DFT results

Within r²SCAN molecular dynamics, the recoil ejection of O from the surface of initially bare Ge(100), with buckled dimers (p(2×2)), then modified (added O: 0.8 per nm²) (kick along the outward normal to the O atom, which has 2 O-Ge bonds to the surface and is outermost, 1.28 nm² cell at 0 K, one trajectory after a recoil of 7.036 eV) is found to have a local magnetic moment in the atomic spheres of the O at 5.98 fs of 0.00 μ_B, a local magnetic moment in the atomic spheres of the O at 12.84 fs of 0.00 μ_B, a local magnetic moment in the atomic spheres of the O at 20.2 fs of 0.58 μ_B, a local magnetic moment in the atomic spheres of the O at 32.3 fs of 1.25 μ_B, a local magnetic moment in the atomic spheres of the O at 47.17 fs of 1.37 μ_B and a local magnetic moment in the atomic spheres of the O at 64.37 fs of 1.40 μ_B.
Within r²SCAN molecular dynamics, the recoil ejection of O from the surface of aminated monoclinic HfO2(001), with 3.8 bridging NH2 and 3.8 bridging OH per nm² (kick along the outward normal to the O atom, which has 3 O-Hf bonds to the surface and lies 2.63 Å below the highest atom, 1.06 nm² cell at 0 K, one trajectory after a recoil of 12.42 eV) is found to have a local magnetic moment in the atomic spheres of the O at 4.45 fs of 0.00 μ_B, a local magnetic moment in the atomic spheres of the O at 9.15 fs of 0.00 μ_B, a local magnetic moment in the atomic spheres of the O at 13.42 fs of 0.00 μ_B, a local magnetic moment in the atomic spheres of the O at 19.33 fs of 0.33 μ_B, a local magnetic moment in the atomic spheres of the O at 26.44 fs of 0.86 μ_B and a local magnetic moment in the atomic spheres of the O at 33.15 fs of 0.88 μ_B.
Within r²SCAN molecular dynamics, the recoil ejection of O from the surface of clean rutile SnO₂(110) surface (initial kinetic energy 7.515 eV on the highest O atom (O-Sn bonds to the surface: 2), velocity 50° from the outward normal at a random open azimuth, 1.29 nm² cell, 0 K, one trajectory) is found to have a local magnetic moment in the atomic spheres of the O at 9.06 fs of 0.00 μ_B, a local magnetic moment in the atomic spheres of the O at 20.76 fs of 0.94 μ_B, a local magnetic moment in the atomic spheres of the O at 39.56 fs of 1.44 μ_B, a local magnetic moment in the atomic spheres of the O at 63.69 fs of 1.51 μ_B and a local magnetic moment in the atomic spheres of the O at 93.25 fs of 1.56 μ_B.